DFT results

- IrF adsorbed on Ir(211) precovered with 11.0 O per nm², 1.09 nm² cell: rev-vdW-DF2 (remark: this method missed its lab check on clean surfaces; the layer rearranges into a higher form than its reference, and a lower one may exist; the search may have missed a lower arrangement of the layer) formation energy relative to Ir(s), HF(g) and H₂(g) 1.70 eV, ΔE_ads relative to the clean surface (positive = weaker adsorption) 1.95 eV
- titanium aluminide (P4/mmm), P at a vacancy trap on the Al sublattice, P adjacent to 8 Ti and 4 Al: PBEsol on rescaled r²SCAN geometries (remark: not checked against measurements; run without spin, though r2SCAN would give the crystal moments) ZPE-uncorrected E_bind(P_i–vacancy) with attraction taken as positive 4.29 eV, vacancy trap binding energy for the phosphorus interstitial (attraction positive, r2SCAN ZPVE included) 4.33 eV
- amorphous multicomponent oxide with In, Ga and Zn cations in a mole ratio of 1:3:2, Ga atom (bonded to 4 O; 3.95 Å from the defect) at an O vacancy holding one H (charge -1; as H on metal; the missing O was bonded to 1 In, 1 Ga and 1 Zn; nearest metals Zn at 1.8 Å, In at 2.3 Å, Ga at 2.8 Å, Zn at 3.2 Å and Ga at 3.5 Å): r2SCAN (remark: not checked against measurements; a learned potential made the glass; metals trap two of the electrons, and in HSE06 such forms are almost never as stable as charge +1; includes a lasting rearrangement of the glass; without the cell's charged background, about 0.2 eV higher per unit of positive charge; with the core hole its sign may differ) initial-state chemical shift of the Ga 1s binding energy from its mean in the defect-free film 0.40 eV, ΔEB(Ga 1s, initial state) with respect to the same site in the defect-free cell 0.17 eV
- acid dissociation [Ru(HO₂)(OH)₃(H₂O)₂] ⇌ [Ru(HO₂)(OH)₄(H₂O)]⁻ + H⁺ in water, ligand, in any protonation state: peroxide: r²SCAN-D4/SMD//B3LYP-D4 with no outer waters and a literature proton hydration energy (remark: the same calculation in ωB97M-V/SMD missed its lab check; the method's mean absolute error on like measurements is 4.0 log units) −log Ka at 25 °C 6.3
- (110) face of bare tungsten, ordered monolayer of the thiol C2H6S (R-SH → RS* + ½ H2, R = ethyl), coverage 4.04 molecules nm⁻², 2 per surface cell: rev-vdW-DF2 (remark: this kind of calculation missed its lab check; such changes were mostly too negative) work function difference (coated minus uncoated) -2.08 eV
- Ru(CO)₅/Al(CH₃)₂Cl/H₂ thermal ALD of RuAl (dosed in that order) on Al-terminated RuAl(100), doses: 10 Pa for 2 s then 100 Pa for 10 s then 100 Pa for 10 s, with 5 s purges: a mean-field microkinetic model on rev-vdW-DF2 (worse than guessing on published processes) (remark: this model missed its lab check; growth from the precursor alone may be false; the model has no sink for the precursor's carbon, so any that stays limits growth; no growth of RuAl, with solid Al2O3 favoured; that may be false, as this functional puts deposition too far uphill; not yet steady) net Al gain per ALD cycle at a substrate temperature of 300 °C 0.019 atoms/nm², net Ru gain per ALD cycle at a substrate temperature of 300 °C 0.00 atoms/nm²
- additional aluminum atom in the amorphous GeO₂ matrix, q = +3, EF = Eg/2 above the VBM, average of the lowest-energy sites of all cells: r2SCAN (remark: not checked against measurements; a learned potential made the glass) E_sol (ref. bulk Al) -2.23 eV, E_sol (ref. free Al atom) -5.82 eV
- the aqueous cleavage of the Si-N bond of SiF-NH at a corner of the cage Si4(NH)6, whose other corners bear H (a cluster model of silicon nitride) by water, 3 further explicit waters, in pure water, an alternative to the lowest path found, associative path: r²SCAN-D4/SMD//B3LYP-D4 (remark: this method missed its lab check; ωB97M-V's Si-N barriers are far below those from measured etch rates) Δ‡G at 25 °C (greatest increase from the reactants or any preceding local minimum) 70.6 kJ/mol
- clean (111) surface of rhodium, F atom (bonded to 2 Rh of the surface) of reacted ClF3 (split into Cl (on Rh) and 3 × F (on Rh)), surface concentration Γ = 1.01 nm⁻²: r²SCAN ΔSCF on r²SCAN+rVV10 geometries (remark: its lab check passed, but had no case like this; other products may be lower) F 1s core-electron binding energy (CEBE) from EF on a scale anchored to one measured line 682.45 eV
- germanium, migration of the As interstitial, path: the lowest for long-range travel, charge 0: DD-r²SCAN (remark: a rival form or path lies close; the same calculation in r2SCAN missed its lab check) lowest principal value of the migration dipole tensor, P_saddle − ⟨P_ground⟩ with the ground state averaged over its orientations (positive when it dilates the lattice) -5.6 eV, intermediate principal value of the saddle-point elastic dipole tensor relative to the orientation-averaged ground state (positive = expansive) -2.1 eV, largest principal value of the saddle-point elastic dipole tensor relative to the orientationally averaged ground-state dipole tensor (positive for lattice expansion) 9.3 eV
- In₂O₃ in the amorphous state, In atom (bonded to 5 O and 1 H; to 5 O without the defect; 2.23 Å from the defect) at interstitial H (charge -1; as H on metal; nearest metals In at 1.8 Å, In at 2.2 Å, In at 2.8 Å, In at 3.4 Å and In at 3.5 Å): HSE06 on r²SCAN geometries (remark: such values missed their lab check, which had only other elements; a learned potential made the glass; usually not the lowest form at this charge; the sign means little, as η is near 1) C_Q(¹¹⁵In) -173 MHz
- the product complex of the gas-phase ligand exchange AlH(CH3)2 + Al(C2H5)3 → Al(C2H5)(CH3)2 + AlH(C2H5)2, singlet: ωB97X-D3(BJ) entropy minus the summed entropies of the isolated reactants, all at 1 bar and 298 K -193.8 J/(mol K), Al-Al bond length for the extra bond linking the two reactants 2.57 angstrom, aluminum–aluminum Mayer bond order for the additional bond joining the two reactants 0.26, C–Al distance for the extra bond between the two reactants 2.13 angstrom, Mayer bond order of the extra carbon–aluminum bond connecting the two reactant fragments 0.60, Hirshfeld charge of the first reactant fragment 0.10 e
- alpha-cristobalite SiO₂ (101) surface, single silanol coverage 4.9 /nm², reaction Al-O-H* + Hf(NMe2)4 → Al-O-Hf(NMe2)3* + HNMe2 (next cycle's ligand exchange; following O-H* + AlMe3 → O-AlMe2* + CH4 and then O-AlMe2* + H2O → O-AlMe(OH)* + CH4 and then O-AlMe(OH)* + H2O → O-Al(OH)2* + CH4; the grafted Al is bonded to one O and one OH of the surface), surface cell area 1.63 nm²: RPBE//r²SCAN+rVV10 (remark: r2SCAN+rVV10 missed its lab check on barriers; a barrierless path may exist; a higher saddle may lie on the way; a lower path may exist; other bonds change too) forward reaction barrier from the adsorbed state 0.49 eV, ΔE‡ measured from the infinitely separated reactants 0.01 eV, reverse activation energy from the adsorbed products 0.67 eV, overall barrier height, largest energy difference between any state and a later, higher one, counting desorption 0.49 eV
- chlorine substituting for oxygen in amorphous indium gallium zinc oxide (In:Ga:Zn = 2:2:1), average over sites: DD-PBE0 (remark: a learned potential made the glass; not checked against measurements; some of its traps are shallow in r2SCAN, and may ionise in a larger cell) (+1/−1) thermodynamic transition level below the conduction band edge -0.21 eV
- O-site F in amorphous In-Zn mixed oxide ([In]:[Zn] = 5:1), O site with Zn–O = 2.07 Å and In–O = 2.16, 2.19, 2.33 Å before defect formation: HISS (remark: a learned potential made the glass; not checked against measurements; one site in one model; includes a lasting rearrangement of the glass) (+1/−1) thermodynamic transition level below the conduction band edge -0.91 eV
- amorphous In-Zn mixed oxide with a molar In-to-Zn ratio of 1:1, O atom (bonded to 3 In and 1 Zn; 2.99 Å from the defect) at an O vacancy holding one H (charge +1; as H on metal; the missing O was bonded to 2 In and 1 Zn; nearest metals In at 2.0 Å, Zn at 2.1 Å, In at 2.2 Å, In at 3.1 Å and Zn at 3.7 Å): HSE06 on r²SCAN geometries (remark: such values missed their lab check; a learned potential made the glass) ¹⁷O quadrupole coupling C_Q (eQV_zz/h) 2.12 MHz
- AlN (wurtzite), Mg content 12.5% and Sn content 12.5% of cation sites, cell and ions relaxed to zero stress, one Al₃₆Mg₆Sn₆N₄₈ SQS cell, single ferroelectric domain: PBEsol (remark: not checked against measurements) elastic constant C11 323 GPa, elastic constant C12 125 GPa, elastic constant C13 101 GPa, elastic constant C33 294 GPa, elastic constant C44 93 GPa
- reaction MoO2(CH3C(O)CHC(CH2)O)(acac)* → MoO2(acac)* + CH3C(O)CHC(CH2)O* on Mo(111), acac: acetylacetonate: rev-vdW-DF2 (remark: this method missed its lab check) intrinsic activation energy of the surface step, from the adsorbed reactant 0.57 eV
- amorphous In-Zn mixed oxide with a molar In-to-Zn ratio of 1:5, O atom (bonded to 2 In and 2 Zn at 1.97 to 2.23 Å), quenched, defect-free, sample ID 1: LAK on r²SCAN geometries (remark: such values missed their lab check; a learned potential made the glass) ¹⁷O quadrupole coupling C_Q (eQV_zz/h) -1.56 MHz
- a free-standing (100) film of 6 cation layers cut from polar orthorhombic (Pca21) ZrO2, polar axis c, with 1 × (3 O replaced by 2 N) on each face per 26 Å² cell: r²SCAN+rVV10 (remark: not checked against measurements) mean bond length of N bound to 4 cations (inside the film) 2.04 Å, mean Bader charge of N bound to 4 cations (inside the film) -1.60 e
- free pair of neutral neon and aluminum atoms, lowest state identified, spin-unrestricted SCF: scalar-relativistic r²SCAN net number of unpaired spins at a separation of 2.6 Å 1, net number of unpaired spins at a separation of 2.8 Å 1, net number of unpaired spins at a separation of 3 Å 1
- Si-substituted beta-Ga₂O₃ (C2/m, Ga-site fraction 2.5%, dopant concentration 9.5×10²⁰ cm⁻³), periodic neutral impurity centers, 4 O in the first coordination shell, pristine r2SCAN lattice vectors, non-SOC calculation: LAK on r²SCAN geometries (remark: not checked against measurements) Fermi velocity relative to that of the undoped band, corrected for supercell zone folding 0.99, Fermi-surface spectral weight of the unfolded band 99 %, projection of the band onto Si atoms at the Fermi surface 0.5 %, projected weight of the undoped band on the atom to be replaced, at the Fermi surface 1.2 %
- hydroxylated monoclinic HfO2(001), with 7.6 bridging OH per nm², reaction O-H* + O-Hf(NMe2)3* → (O)2Hf(NMe2)2* + HNMe2 (later ligand exchange; following O-H* + Hf(NMe2)4 → O-Hf(NMe2)3* + HNMe2; the grafted Hf is bonded to two O and one OH of the surface), 1.06 nm² cell: rev-vdW-DF2//r²SCAN+rVV10 (remark: not checked against measurements) overall reaction energy, products separated 0.43 eV, reaction energy to the adsorbed products, before desorption -0.70 eV, energy of desorption of the gaseous product 1.13 eV
- clean 2×1-reconstructed Si(001) surface with one C impurity just beneath the reaction site, reaction Si2H6(g) → Si2H5* + H* (dissociative adsorption) at the two atoms of one dimer (bare Si and bare Si), surface cell area 2.36 nm²: RPBE//r²SCAN+rVV10 (remark: not checked against measurements) adsorption energy before reaction (negative if bound) 0.17 eV, reaction energy relative to the separated reactants -1.72 eV